## titania (TiO₂) (space group Fm3̄m, No. 225), lattice fixed to that of HfO₂
GGA-PBEsol results
Poisson's ratio (Hill average): 0.346
expt.: unstrained TiO2 (rutile, P42/mnm): Poisson's ratio = 0.281 (single crystal, 298 K, Hill average from single-crystal constants, Brillouin scattering)

## SrMgFeH₆ (space group F4̄3m, No. 216), lattice fixed to that of CaMgFeH₆
GGA-PBEsol results
static dielectric constant: 14